Computed values

Crystal, Symmetry, Method, Remark, Formation enthalpy [eV per atom]
Nb2PtGa3, P6_3/mmc, r2SCAN+rVV10+SOC, doubtful: it includes the strain energy of another functional's geometry, -0.58
CsNaZnS2, C2/c, SOGGA, -, -1.00